r2SCAN+SOC gives La6Zn17GaIn6 (C2) an average DOS within approximately ±0.4 eV of the Fermi level of 0.403 states/eV per atom.

r2SCAN gives Mg3S2Se (Cc) a volume of 23.8 Å^3/atom.

HSE06 gives BaSrAg2P2 (P-3m1) a calculated maximum gap around the Fermi energy of 0.756 eV and a calculated highest occupied to lowest unoccupied eigenvalue gap of 0.756 eV.

rVV10 predicts that the Rh_Te defect (site 2 of 3) in alpha-arsenic tritelluride (1 in 18) has a unit-cell edge length a of 13.67 angstrom, a unit-cell parameter b of 4.121 angstrom, a lattice parameter c of 10.54 angstrom, a mean distance between the dopant and its 5 nearest neighbours of 2.629 angstrom and an atomic volume change ΔΩ/Ω0 of -4.035 %.